compound  system  method  remark  result
SiCl2N(C(CH3)(NCH3))(CH3) adsorbed on Sc/Si-terminated ScSi(010) (axes c < a < b)  -  optB88-vdW//rev-vdW-DF2  the same calculation in rev-vdW-DF2 missed its lab check  formation energy referenced to gas-phase CH4, NH3, SiH4, HCl and H2 -0.75 eV
a Si vacancy near the interface of SiO2 on the polar faces of 4H-SiC  5.8 Å into the 4H-SiC from interface 1, the Si face, (0001), of 4H-SiC against SiO2, at a site bonded to 4 C, Fermi level at the VBM of 4H-SiC, against Si  DFT-HSE06  one site in one model; not checked against measurements  defect formation energy in charge state -1 9.15 eV; defect formation energy in charge state -2 11.48 eV; defect formation energy in charge state -3 14.61 eV
CH3CH2CH2C_ads on rhodium (111)  -  r²SCAN+rVV10//rev-vdW-DF2  the same calculation in rev-vdW-DF2 missed its lab check; the slab's lower magnetic state isn't used  formation energy relative to CH4(g) and H2(g) 2.11 eV
CH2CHC on the Si-terminated (110) surface of Mo3Si  -  optB88-vdW//rev-vdW-DF2  the same calculation in rev-vdW-DF2 missed its lab check  formation energy relative to CH4(g) and H2(g) 2.98 eV
H adsorbed on the Co/Si-terminated CoSi(100) surface with 16.2 preadsorbed Si atoms per nm²  1.17 nm² cell  rev-vdW-DF2  this method missed its lab check on clean surfaces; the surface itself rearranges; the layer rearranges into a lower form than its reference; the layer is metastable  formation energy referenced to gas-phase H2 -0.88 eV; change in adsorption energy relative to the clean surface (positive = weaker binding) -0.66 eV
CH3C(O)CHC(CH2)O_ads on molybdenum (321)  -  optB88-vdW//rev-vdW-DF2  the same calculation in rev-vdW-DF2 missed its lab check  reaction energy to form it from the gases CH4, H2O and H2 2.00 eV
BH2 adsorbed on Ru(10-11)  -  rev-vdW-DF2  this method missed its lab check  formation energy relative to BH3(g) and H2(g) -2.72 eV
nitrogen substituting for oxygen in amorphous In2O3  at an O site originally bonded to In at 2.07 Å, In at 2.08 Å, In at 2.14 Å, Fermi level at the conduction band minimum, against ½N2 and ½O2  DFT-HSE06  a learned potential made the glass; not checked against measurements, and a related check on crystals missed; one site in one model  formation energy in charge state +1 5.06 eV; formation energy in charge state -1 4.65 eV
interstitial O in amorphous In-Ga-Zn oxide (In:Ga:Zn = 1:3:6)  mean over sites, Fermi level at the conduction band minimum, against ½O2  DD-PBE0  a learned potential made the glass; not checked against measurements, and a related check on crystals missed  formation energy in charge state 0 0.94 eV; formation energy in charge state -2 -2.32 eV
adsorbed Ir(CH3C(CH2)CH3)(CO)3 on the aluminum/iridium-terminated (110) surface of IrAl  -  optB88-vdW//rev-vdW-DF2  the same calculation in rev-vdW-DF2 missed its lab check  formation energy referenced to solid Ir and gas-phase CH4, H2O and H2 6.06 eV
Nb(CH3) on the Si-terminated (10-12) surface of NbSi2  -  rev-vdW-DF2  this method missed its lab check  formation energy relative to Nb(s), CH4(g) and H2(g) 0.32 eV
cyclo-C(CH2CH3)(O)CHCHCHCH adsorbed on Ir(211)  -  rev-vdW-DF2  this method missed its lab check  reaction energy to form it from the gases CH4, H2O and H2 4.80 eV